First-principles data

HSE06 on r2SCAN geometries predicts that a Zn atom (bonded to 4 O; 2.56 Å from the defect) at interstitial H (charge -1; as a hydroxyl; nearest metals In at 2.5 Å, Zn at 2.6 Å, In at 2.6 Å, Ga at 2.8 Å and Zn at 2.8 Å) in amorphous InGaZnO4 quenched at 3 K/ps (remark: such values missed their lab check; a learned potential made the glass; it may ionize in a larger cell; metals trap two of the electrons, and in HSE06 such forms are almost never as stable as charge +1) has an electric quadrupole interaction constant C_Q(⁶⁷Zn) of -13.3 MHz.